DFT results

Task: estimate the r2SCAN meta-GGA result for C at the bcc Mo Σ19 (116)[1$\bar{1}$0] symmetric tilt boundary (area per solute atom of 0.61 nm²) (remark: this method missed its lab check).
Answer: ΔE$_{seg}$ for the lowest-energy segregation site, bulk Mo interstitial reference (negative = attractive) -2.50 eV